Calculations on Sr2HoRuO6 (P21/c) with r2SCAN yield a bulk modulus B of 154 GPa.
Calculations on BaPtZn2Sn (I4mm) with r2SCAN yield a bulk modulus B of 68 GPa.
With r2SCAN+rVV10, we obtain for CsInI4 (P21/c) a bulk modulus B of 10 GPa.
With r2SCAN, we obtain for Sc2TiAgN (P4/mmm) a bulk modulus B of 126 GPa.